DFT results

| Crystal | Space group | Case | Method | Result |
|---|---|---|---|---|
| Cr10BGe6 | P-31m | - | DFT (PBE) | volume 12.6 Å³/atom |
| Ba2 Bi1 Sb1 Zn1 | Ima2, No. 46 | +1.2% biaxial strain in the (100) plane | DFT (PBE) | lattice constant a 7.097 Å; lattice constant b 14.60 Å; lattice constant c 7.430 Å; density 5.786 g/cm³; mean distance to the nearest neighbour 3.082 Å; shortest distance from Bi to its first shell of neighbours 2.897 Å |